Calculated properties

At the GFN1-xTB (tight binding) level, TiSe (No. 187) shows a bulk modulus of 65 GPa.
According to DFT-HSE06, In2Al4P3Sb3 (No. 156) (remark: doubtful: it includes the strain energy of another functional's geometry) has an energy of formation of -0.34 eV per atom.
According to PET-OMat-S (machine-learned potential), In2CS (No. 115) (remark: without LO-TO splitting) has a top optical phonon of 536 cm⁻¹.
According to DFT-PBEsol, WNiAl (No. 65) has a volume of 13.4 Å³ per atom.
At the DFT-PBEsol level, Ga2Al6P6BiSb (No. 8) shows a calculated band gap of 0.00 eV.
At the OFR2 level, Zn7Sn (No. 225) shows a calculated band gap of 0.00 eV.
According to DFT-r2SCAN, MgCdHg2S4 (R3m) has a mean electron mass of 0.10 electron masses.
According to r2SCAN+SOC, BaZn2Si (No. 63) has a density of states within about 0.2 eV of the Fermi level of 0.278 states/eV per atom and an energy relative to the R3m structure of -33.18 meV/atom.
At the SevenNet-0+D3(BJ) (machine-learned potential) level, Ag2MnTeO6 (R3) (remark: without LO-TO splitting) shows a top optical phonon of 569 cm⁻¹.
According to DFT-r2SCAN, RbAgHgS2 (No. 119) (remark: doubtful) has a hole mass (harmonic mean over directions) of 1.885 m_e.
According to HSE06+D3(BJ), In2S3 (No. 62) has a calculated band gap of 2.33 eV. In experiments on In2S3 (I41/amd), the band gap is 1.96 eV.
At the DFT-r2SCAN level, TaTiNb5Pd (Immm) shows a density of states within about 0.2 eV of the Fermi level of 1.259 states/eV per atom.
According to DFT-PBEsol, Rb4HfS4 (No. 121) has a hole mass (harmonic mean over directions) of 2.779 m_e.
According to vdW-DF, Zr4O2SbS (No. 187) (same cell size and shape as Zr4C2SbS) has a density of states within about 0.2 eV of the Fermi level of 0.679 states/eV per atom.
At the AM05 level, Ni2P (I4/mcm) (remark: doubtful: it includes the strain energy of another functional's geometry) shows an energy of formation of -0.36 eV per atom. Experimentally, Ni2P (P-62m) has a formation enthalpy of -44 kcal/mol (298 K).
At the DFT-r2SCAN level, ZnTa2O6 (No. 5) (remark: doubtful) shows a mean electron mass of 1.43 electron masses.